non-crystalline InGaZnO4, O atom (neighbours Ga at 1.89 Å (which has 4 O), Ga at 2.05 Å (5 O), In at 2.32 Å (5 O), In at 2.35 Å (5 O); 2.8 Å from the defect) at an O vacancy (charge 0; the missing O was bonded to 3 In and 1 Zn; nearest metals Zn at 1.6 Å, In at 1.6 Å, In at 2.3 Å, In at 2.5 Å and Ga at 3.6 Å) | LAK with a full core hole on r2SCAN geometries (remark: such values missed their lab check; a learned potential made the glass) | O K-edge absorption onset shift relative to the same atom without the defect: -0.60 eV | O K-edge absorption centroid shift relative to the same atom without the defect: -0.09 eV